thortveitite (Sc2Si2O7) in C2/m, No. 12, at 3 GPa; PBEsol; computed smallest direct gap: 4.689 eV
Nb2ReS6 in Cm; vdW-DF3-opt2; computed band gap: 0.0 eV
Y5SeP4 in R-3m, on the lattice of Sc5SeP4; r2SCAN; average DOS within approximately ±0.2 eV of the Fermi level: 0.156 states/eV per atom
orthorhombic Cu3FeSc4 in Pmmm, No. 47; MACE-MPA-0 (machine-learned potential) (remark: without LO-TO splitting); top zone-centre optical mode: 207 cm⁻¹
Al2B2P3N in P3m1; LDA; cell volume per atom: 13 A^3/atom
cubic Pt3Ta in Fm-3m, No. 225; r2SCAN; volumetric mass density: 19.97 g/cm^3; avg. NN distance r_NN: 2.745 Å; lattice constant a: 6.340 Å; mean distance between the platinum site and the 8 closest atoms: 2.745 Å
orthorhombic Al2B5N4As3 in Imm2, No. 44, lattice fixed to that of Al2B5N4P3; r2SCAN; avg. NN distance r_NN: 1.731 Å; mean distance between the As site and its first-shell neighbors: 1.960 Å
HfTi2Cr2N5 in R3m, +1.6% biaxial strain in the (0001) plane; r2SCAN; lattice strain perpendicular to the (0001) planes: -1.012 %
orthorhombic Ga2In2ScN5 in Imm2, No. 44; PET-OMAD-S (machine-learned potential); G_VRH: 58.60 GPa; polycrystalline Young's modulus (Hill): 155.5 GPa; Voigt-Reuss-Hill Poisson ratio ν_VRH: 0.327; speed of sound (longitudinal, polycrystalline): 6.188 km/s; transverse wave speed c_T in a polycrystalline solid: 3.139 km/s; θ_D from elastic constants: 439.7 K
PoBiBr in P3m1, +3% uniaxial strain along [11-20], other dimensions held; PBE0; onset energy of strong light absorption (abs. coeff. 10/μm): 2.489 eV; 589 nm reflectivity: 33.56 %; refractive index n (λ = 589 nm): 3.751; absorption index k at 589 nm: 0.114; refractive index n (λ = 193 nm): 0.494; absorption index k at 193 nm: 1.911
AlB2-type VB2 in P6/mmm, No. 191, (0001) in-plane biaxial strain of -2.4%, no out-of-plane cell relaxation; PET-OMat-S (machine-learned potential); strain energy per atom: 22.84 meV/atom; average in-plane stress (σ_xx + σ_yy)/2 (tensile > 0): -20.44 GPa
orthorhombic Pt2NiCo21 in Immm, No. 71, at 3 GPa; EAM (force field); cell volume per atom: 11 A^3/atom
rhombohedral IrTiO3 in R3c, No. 161; HSE06; magnetic moment per atom: 0.2 Bohr magnetons per atom
elpasolite LaLiCs2I6; PBEsol; computed band gap: 3.1 eV
orthorhombic Cu3AsS4 in Pmm2, No. 25; r2SCAN+D4; average DOS within approximately ±0.4 eV of the Fermi level: 0.477 states/eV per atom
orthorhombic Au2Cs4SbP in Amm2, No. 38; PBEsol; softest optical mode frequency at q = 0 (negative if unstable): 27.68 cm⁻¹